Simulation summary

a-SiO2/largely crystalline HfO2 stack with a dipole layer of 75% Ga/25% Be oxide
functional: DFT-r2SCAN
remark: a learned potential made the glass
gate threshold voltage shift: 0.163 V
added stack thickness Δt: 1.858 Å
energy per cation relative to the crystalline oxide: 0.379 eV

crystalline CdTi on amorphous Al2O3
functional: DFT-r2SCAN
remark: a learned potential made the glass
workfunction of the detached gate metal: 3.909 eV
unrelaxed W_sep: 2.405 J/m²

ZnPtF6(01-12) (R-3) grown on FeAs2(010) (Pnnm)
functional: r2SCAN+rVV10
work of separation: 0.70 J/m²
shortest distance across the interface: 2.13 Å
interface dipole: 1.75 eV

Cr3Ga on ZnO(0001)
functional: DFT-r2SCAN
energy per unit interface area: 2.05 J/m²

Sb(0001) on GeO2(110) (rutile structure)
functional: r2SCAN+rVV10 with HSE06 band edges
electron barrier height: 0.07 eV

ErMg(110) (Pm-3m) grown on InGaN2(100) (Pmc2_1) [wurtzite (11-20)]
functional: r2SCAN+rVV10
remark: this method failed a lab check: work of separation
work of separation: 2.94 J/m²

YInO3/Y0.5Bi0.5ScO3 interface, coherently strained to (001)-oriented PbSnO3
functional: a dielectric-dependent hybrid with spin–orbit coupling
remark: this method failed a lab check: barrier for electrons
band offset CBM(Y0.5Bi0.5ScO3) − CBM(YInO3): -0.023 eV

PbBr2(001) (Pnma) grown on WS2(0001) (P6_3/mmc)
functional: r2SCAN+rVV10
work of separation: 0.25 J/m²
shortest distance across the interface: 3.32 Å
interface dipole: -0.02 eV

Pt substituting for Au at the Au(001)/GaAs(001) interface, impurity sheet density 1.56×10¹⁴ cm⁻²
functional: DFT-HSE06
remark: an idealized interface; the same calculation in r2SCAN failed its lab check on Si and Ge
energy on the substitutional site in the first atomic layer of Au relative to the main interface site: 0.00 eV
total energy with the impurity replacing Au in the interior of Au minus that with it at the main interface site: 0.41 eV

film of TbZn(110) (Pm-3m) on SrF2(111) (Fm-3m)
functional: r2SCAN+rVV10 with HSE06 band edges
remark: this method failed a lab check: a barrier's change between two metals on one substrate; 4f levels left out
electron barrier height: 2.34 eV
hole barrier height: 6.73 eV

interface between Cd3Rh and a-HfO2
functional: DFT-r2SCAN
remark: a learned potential made the glass; this method failed a lab check: effective work function on HfO₂
effective work function: 3.817 eV

NbAs(103) (I4_1md) grown on Ni3Sn4(100) (C2/m)
functional: r2SCAN+rVV10
shortest distance across the interface: 2.29 Å
ΔΦ (NbAs relative to Ni3Sn4): 0.44 eV

TiS on 4H-SiC(000-1)
functional: r2SCAN with HSE06 band edges
remark: this method failed its lab check
electron barrier height: 0.72 eV
hole barrier height: 2.42 eV

C2/m Al2O3(100) on I-4 InPS4(100)
functional: r2SCAN+rVV10 with HSE06 band edges
band offset VBM(Al2O3) − VBM(InPS4): -0.04 eV
band offset CBM(Al2O3) − CBM(InPS4): 3.13 eV

Mo(110) (Im-3m) grown on KMgH3(110) (Pm-3m)
functional: r2SCAN+rVV10
remark: this method failed a lab check: work of separation
work of separation: 1.80 J/m²

Zn(0001)/Li-terminated LiAlO2(101) stack
functional: r2SCAN+rVV10
equilibrium interfacial distance d0: 1.95 Å

SiGe (Ge content 50%)/SiGe (Ge content 34.375%) interface, coherently strained to (001)-oriented Si0.5Ge0.5
functional: HSE06 with spin–orbit coupling
band offset CBM(Si0.65625Ge0.34375) − CBM(Si0.5Ge0.5): -0.145 eV
band offset VBM(Si0.5Ge0.5) − VBM(Si0.65625Ge0.34375): 0.092 eV
theoretical band gap Eg of Si0.5Ge0.5: 0.968 eV
theoretical band gap Eg of Si0.65625Ge0.34375: 0.916 eV

Sr0.5Ca0.5ZrO3/La0.5Y0.5InO3 on LaScO3(001)
functional: a dielectric-dependent hybrid with spin–orbit coupling
remark: this method failed a lab check: barrier for electrons
band offset CBM(La0.5Y0.5InO3) − CBM(Sr0.5Ca0.5ZrO3): -0.550 eV

Pnma LaGaO3(001) on F-43m ZnTe(110)
functional: r2SCAN+rVV10
work of separation: 0.67 J/m²
shortest distance across the interface: 1.97 Å
interface dipole: -0.49 eV

Re/InAlP2(001) metal-semiconductor junction
functional: DFT-r2SCAN
energy per unit interface area: 1.24 J/m²

CdZnTe2(100) (P-4m2) [zincblende (110)] on top of Ag2SiS3(001) (P2_1/c)
functional: r2SCAN+rVV10 with HSE06 band edges
band offset VBM(CdZnTe2) − VBM(Ag2SiS3): 1.08 eV
band offset CBM(CdZnTe2) − CBM(Ag2SiS3): 0.11 eV

YCo5(10-10) (P6/mmm) grown on Ag2BaGeS4(110) (I-42m)
functional: r2SCAN+rVV10
shortest distance across the interface: 2.23 Å
interface dipole: -0.12 eV

1L WS2/a-La0.7Zr0.3O1.65 interface
functional: r2SCAN with hybrid band edges
remark: a learned potential made the glass; this method failed its lab check
band offset CBM(La0.7Zr0.3O1.65) − CBM(WS2): 3.221 eV
band offset VBM(WS2) − VBM(La0.7Zr0.3O1.65): 0.154 eV

NiSb2 on β-Ga2O3(100)
functional: r2SCAN with HSE06 band edges
remark: this method failed its lab check
electron barrier height: 0.73 eV
hole barrier height: 3.45 eV